## portlandite (CaH2O2)
rSCAN results
electron effective mass m*: 0.49 m_0

## anhydrite (CaSO4) in Cmcm, -2.4% biaxial strain in the (001) plane, other dimensions held
GGA-PBEsol results
electron effective mass m*: 0.53 m_0

## BaPbHf2O6 in #123
r²SCAN+rVV10 results
electron effective mass m*: 0.80 m_0

## CuGaAsCl in #24
GGA-PBE results
remark: doubtful: the gap is so narrow that the bands may be inverted
electron effective mass m*: 0.08 m_0